Simulation summary

- Zn5Au2Ca [Immm]: SevenNet-l3i5 (machine-learned potential) (remark: without LO-TO splitting) highest phonon wavenumber at q = 0 (without LO–TO splitting) 192 1/cm
- Nb5Ta2 [C2/m], neutral Nb-on-Ta antisite defect, 28-atom cell: r2SCAN density of states within about 0.4 eV of the Fermi energy 1.302 states/eV per atom
- A15 AuTa3, Cu-on-Au substitution, 1 in 8: HSE06 substitution energy E_sub 0.55 eV
- Sb2Te5 [C2/m], two-dimensional (2D) nanosheet, 1 layer: r2SCAN+D3(BJ) calculated band gap Eg 1.09 eV
- RuMnTiSi [F-43m], Ga-on-Si substitution, 1 in 8: PBEsol density of states within about 0.4 eV of the Fermi energy 0.822 states/eV per atom, DOS spin polarization near EF -59.51 %, total magnetization of the cell 8.069 μ_B, maximum local spin moment 1.107 μ_B
- NiSi2 [Fm-3m], Rh-on-Si substitution, 1 in 32: r2SCAN lattice parameter along the a axis 5.379 angstrom, doped-site bond distance d_avg, averaged over the 4 nearest neighbours 2.530 angstrom, per-atom volume change ΔV/V0 -0.031 %
- Al4Cu2Ir2Ru [I-4m2], (100) face, 8.1 Å film: HSE06 calculated band gap Eg 0.00 eV
- ordered Ba0.5Sr0.5Te [P4/mmm]: GLLB-SC calculated band gap Eg 3.31 eV
- NbPd [C2/m]: MS1 (remark: doubtful: it includes the strain energy of another functional's geometry) formation energy per atom -0.30 eV atom⁻¹
- PdNi2Si2 [P4/mbm], neutral Si vacancy, 30-atom cell: r2SCAN avg. 1NN radial relaxation around the defect (+ outward, − inward) 0.007 angstrom, largest displacement magnitude among host-lattice atoms 0.101 angstrom
- Al5Ag [P-3m1], Pb-on-Al substitution (site 1 of 3), 1 in 20: r2SCAN+rVV10 substitution energy E_sub 1.76 eV
- Au2Ag3 [C2/m], (001) surface, 13.6 Å film: HSE06 E_vac − EF 4.12 eV
- ordered Cd0.2Hg0.4Zn0.4S [R3m]: HSE06 calculated largest eigenvalue gap in the neighborhood of the Fermi level 1.267 eV, calculated gap between the highest occupied and lowest unoccupied levels 1.267 eV
- orthorhombic AlAgO2, (100) face, 5.3 Å film: PBEsol specific surface energy 0.66 J m-2
- CrInO2 [R-3m], Ni-on-Cr substitution, 1 in 7: r2SCAN lattice parameter along the a axis 2.998 angstrom, lattice parameter c 19.42 angstrom, doped-site bond distance d_avg, averaged over the 6 nearest neighbours 2.058 angstrom, per-atom volume change ΔV/V0 -0.488 %
- Zr3CN [R3m]: HISS (remark: doubtful: the average over energy may be far from the value at the Fermi level itself, and can even change the other way) density of states within about 0.4 eV of the Fermi energy 0.416 states/eV per atom